First-principles data

Calculations on Cd4HgO5 [C2/m] with optPBE-vdW (remark: doubtful: it includes the strain energy of another functional's geometry) yield a ΔHf of -1.0 eV per atom.
Calculations on Pt7Sn3 [C2/m] with r2SCAN+SOC yield a ΔHf of -0.3 eV per atom.
With PET-OMAD-S (machine-learned potential), we obtain for GaZn3Cu [Cmcm, #63] a ΔHf of 0.0 eV per atom.
Calculations on Nb8Pd [I4/mmm] with MACE-MPA-0 (machine-learned potential) yield a ΔHf of -0.1 eV per atom.